DFT results

Formula  Symmetry  Case  Method  Result  lab value
Ta2CrN3  P-6, hexagonal  -  TPSS  mean density of states in a window of roughly ±0.2 eV centred on EF 0.308 states/eV per atom; near-EF spin polarization 67.05 %; maximum atom-resolved spin moment 1.384 μB  -
B2 CoFe  -  at 12 GPa  rSCAN  mean density of states in a window of roughly ±0.2 eV centred on EF 0.422 states/eV per atom; average Fermi velocity 5.151 10⁵ m/s; near-EF spin polarization -37.23 %; maximum atom-resolved spin moment 2.970 μB  CoFe (Pm-3m) at ambient pressure: ordered moment = 2.9 μB (for Fe, ordered alloy, neutron diffraction and magnetometer)
Hf2TiVN4  P4mm, tetragonal  -  SCAN  mean density of states in a window of roughly ±0.2 eV centred on EF 0.491 states/eV per atom  -
ScS  Fm-3m  on the lattice of SmS  DFT (PBEsol)  mean density of states in a window of roughly ±0.2 eV centred on EF 0.820 states/eV per atom; average Fermi velocity 5.052 10⁵ m/s  -
WSiC2  P6_3mc, hexagonal  +3% biaxial strain in the (0001) plane  DFT-LDA  mean density of states in a window of roughly ±0.2 eV centred on EF 0.487 states/eV per atom  -
PdIr3Ge4  Pm, monoclinic  -  LAK  mean density of states in a window of roughly ±0.2 eV centred on EF 0.296 states/eV per atom  -
MnSiSb2  P3m1, trigonal  +3% biaxial strain in the (0001) plane, other dimensions held  DFT (PBEsol)  mean density of states in a window of roughly ±0.2 eV centred on EF 0.480 states/eV per atom; average Fermi velocity 4.247 10⁵ m/s; near-EF spin polarization -32.67 %; maximum atom-resolved spin moment 3.474 μB  -
Pt3NiSi4  Pm, monoclinic  -  r2SCAN meta-GGA  mean density of states in a window of roughly ±0.2 eV centred on EF 0.268 states/eV per atom  -
Nb3S4Se2  -  2D sheet  GFN1-xTB (tight binding)  mean density of states in a window of roughly ±0.2 eV centred on EF 1.514 states/eV per atom  -
Ag3Cu3Sn2  Pm  -1% biaxial strain in the (100) plane  DFT (PBE)  mean density of states in a window of roughly ±0.2 eV centred on EF 0.289 states/eV per atom; total energy per atom referenced to zero strain 0.995 meV/atom; mean in-plane normal stress in the tension-positive convention -1.002 GPa  -
ZrWC  P3m1, trigonal  -  rev-vdW-DF2  mean density of states in a window of roughly ±0.2 eV centred on EF 0.549 states/eV per atom; average Fermi velocity 2.161 10⁵ m/s  -
Pt4GeSi3  Pm, monoclinic  -1% uniaxial strain along [100]  DFT-LDA  mean density of states in a window of roughly ±0.2 eV centred on EF 0.232 states/eV per atom; total energy per atom referenced to zero strain 0.790 meV/atom; uniaxial tensile stress (negative in compression) -1.701 GPa  -
L12 Fe3Pd  -  -  DFT (PBEsol)  mean density of states in a window of roughly ±0.2 eV centred on EF 1.096 states/eV per atom; average Fermi velocity 3.195 10⁵ m/s; near-EF spin polarization -67.46 %; maximum atom-resolved spin moment 2.661 μB  -
FePt5  P-3m1, trigonal  -  WC  mean density of states in a window of roughly ±0.2 eV centred on EF 1.258 states/eV per atom; near-EF spin polarization -0.46 %; maximum atom-resolved spin moment 2.970 μB  -
Nb2CSi  Pmmn, orthorhombic  -  DFT-LDA  mean density of states in a window of roughly ±0.2 eV centred on EF 0.598 states/eV per atom  -
GaBAsBi  R3m  -  DFT-LDA  mean density of states in a window of roughly ±0.2 eV centred on EF 0.352 states/eV per atom  -